First-principles data

Q: What does PBEsol on HSE06 geometries give for the H-vacancy pair (H_i–V_P) in gallium phosphide GaP (charge -1, spin 1/2, about Cs symmetry, nucleus: P with 4 Ga at 2.35 to 2.39 Å, 2.39 Å from the atom with the most spin, mean of 2 alike) (remark: the isotropic part lacks core polarization; in a test radical the isotropic part was over 25% off the all-electron value)?
A: The isotropic ³¹P hyperfine coupling constant is 95.9 MHz and the b(³¹P) (A∥ = a + 2b) is 14.1 MHz.

Q: What does RPBE give for a regular Ge-Ge bond near the interface of nitrided GeO2 on Ge(001) (1.1 Å into the Ge from interface 2, total charge 0, reaction: among the atoms of Ge-Ge + NH3, a step that breaks Ge-N, Ge-Ge and N-H and forms Ge-H, Ge-H, Ge-O and Ge-N) (remark: one path at one site in one model; a more direct path may be much lower; an end point may not be fully relaxed; more than one step, with one saddle converged; not checked against measurements)?
A: The transition-state energy, ETS, with the bare neutral site and NH3 in the gas phase as the energy zero is 3.03 eV.

Q: What does RPBE//rev-vdW-DF2 give for the surface reaction Si(CH3)3_ads → Si(CH3)2_ads + CH3_ads over Co(0001) (remark: not checked against measurements)?
A: The reaction energy relative to isolated adsorbed species, without coadsorbate interactions is 0.07 eV.

Q: What does LAK on r2SCAN geometries give for an O atom (bonded to 2 In and 1 Ga; 3.74 Å from the defect) at an O vacancy (charge +2; the missing O was bonded to 1 In and 2 Ga; nearest metals Ga at 2.1 Å, In at 2.1 Å, Ga at 2.6 Å, Ga at 3.0 Å and In at 3.5 Å) in a-In–Ga–Zn–O with cation ratio In:Ga:Zn = 1:4:1 (remark: such values missed their lab check; a learned potential made the glass)?
A: The ¹⁷O C_Q is 3.18 MHz.

Q: What does r2SCAN on r2SCAN+rVV10 geometries give for a freestanding (001)-oriented tetragonal Hf0.5Zr0.5O2 (P42/nmc) thin film with a thickness of 6 cation layers (indexed on a 3.6 × 3.6 × 5.2 Å cell, Hf and Zr in alternate planes, at +1.5% biaxial strain, bare) (remark: not checked against measurements)?
A: The energy of the bulk counterpart under the same strain above the strain-free bulk P21/c phase is 134.3 meV per cation.

Task: estimate the r2SCAN result for a C atom occupying an O lattice site (C_O) in α-Al2O3 (space group R-3c, rhombohedral) (net spin 1 μB at charge +3 and 0 μB at charge +2) (remark: it has rearranged away from the named sites; such values missed their lab check).
Answer: luminescence band width at 0 K for capture of an electron by the defect with charge +3 0.85 eV

Task: estimate the HISS result for a Ru atom occupying a Si lattice site (Ru_Si) in 4H-SiC (space group P63mc, hexagonal) (on the hexagonal site of Si, net spin 0 μB at charge 0 and 1 μB at charge -1).
Answer: mass-weighted atomic displacement between the relaxed 0 and -1 charge states 0.61 amu^½ Å and max. atomic displacement, 0/-1 0.09 Å

Task: estimate the rev-vdW-DF2 result for Al(C2H5)3 on Al-terminated Al3Ta(110) with 7.2 Cl atoms per nm² preadsorbed (1.4 nm² cell) (remark: the surface itself rearranges; the layer rearranges into a lower form than its reference; may include a further rebuilding of the surface).
Answer: max. Al-C bond length (adsorbate) 2.00 Å and longest C-C bond length in the adsorbate 1.54 Å

Q: What does transition-state theory with Eckart tunneling on PBE0-D3(BJ)//ωB97X-D3(BJ) give for the gas-phase ligand exchange Cu(dmap)2 + Al(CH3)3 → Cu(dmap)(CH3) + Al(dmap)(CH3)2 (dmap: 1-dimethylamino-2-propoxide) (remark: not checked against measurements; overstated, as the saddle lies below the reactants; the pair may be trapped as a complex)?
A: The log10 k_HPL at 100 °C (k in cm³/molecule/s) is -9.9, the log10 k_HPL at 200 °C (k in cm³/molecule/s) is -11.1, the log10 k_HPL at 300 °C (k in cm³/molecule/s) is -12.0 and the log10 k_HPL at 400 °C (k in cm³/molecule/s) is -12.6.

Q: What does HSE06 give for Al replacing Ga near the interface of an amorphous HfO2 layer on amorphous InGa3Zn2O8 (0.6 Å into the amorphous InGa3Zn2O8 from interface 2, at a site bonded to 4 O) (remark: one site in one model)?
A: The net spin magnetic moment in charge state 0 is 0.00 μ_B, the shortest bond distance from the Al atom, to a neighbouring O, charge state 0 is 1.752 Å and the intrinsic atomic orbital (IAO) partial charge of Al in charge state 0 is 1.26 e.

Task: estimate the HSE06 on r2SCAN+rVV10 geometries result for polar orthorhombic (Pca21) ZrO2 with Ti on 12.5% of the cation sites ((001) film at -2% biaxial strain, one quasi-random Zr28Ti4O64 cell, uniform polarization reversal with the polar and spacer layers swapping roles) (remark: not checked against measurements).
Answer: energy barrier for polarization reversal 42.6 meV per formula unit

Q: What does r2SCAN give for Ge on Zr's site next to Ge on Zr's site in monoclinic ZrO2 (space group P21/c) (charge 0, atom: O with 1 Ge at 1.88 Å and 2 Zr at 2.20 to 2.22 Å, 1.9 Å from the defect)?
A: The net Bader charge on O in the ground state is -1.29 e and the O Bader charge variation ΔQ with respect to the perfect lattice is 0.07 e.